Calculated properties

Crystal; Space group; Theory; avg. NN distance at the Pb site (12 neighbors) [Å]
Pb₂CaMoO₆; C2/m; hybrid DFT (HSE06); 2.936